Compound, System, Functional, Remark, Distance from the attacked As to the leaving Se [Å], Distance from the attacked As to the molecule's Cl [Å], Distance from the molecule's Cl to the transferred H [Å], Distance from the leaving Se to the transferred H [Å]
a-As2Se3, "reaction As-Se + HCl → As-Cl + H-Se of one molecule with one As-Se bond, at one 2.41 Å bond picked as typical, with the attacked As bonded to 3 Se, and the leaving Se to 2 As at an angle of 93° to the bond, with the molecule beside it, before it reacts", r2SCAN+rVV10, a learned potential made the glass, 2.45, 2.94, 1.40, 2.00